Computed values

- 0.25 ML O(hcp)/Ru(0001)-(2×2), surface Ru atom (bonded to 9 Ru, and to N of the adsorbate; 1.2 Å below the adsorbate-free surface's top heavy atom) beside adsorbed atomic N, adsorption density 0.99 nm⁻²: RPBE ΔSCF on r2SCAN+rVV10 geometries BE(Ru 3d5/2) relative to the Fermi edge with single-line experimental calibration 279.91 eV, ruthenium 3d5/2 core-electron binding energy shift (ΔCEBE) from the same level in the substrate -0.09 eV
- bare (110) face of RuAl, surface Ru atom (bonded to 6 Al and 4 Ru, and to Mg of the adsorbate; level with the adsorbate-free surface's top heavy atom; one of 2 alike) beside reacted MgCp2 (split into C5H5Mg (on Al and Ru) and C5H5 (on Ru)), adsorption density 1.00 nm⁻²: RPBE ΔSCF on r2SCAN+rVV10 geometries (remark: its lab check passed, but had no case like this; its calibration, in a metal, may not carry over; other products may be lower) BE(Ru 3d5/2) relative to the Fermi edge with single-line experimental calibration 278.56 eV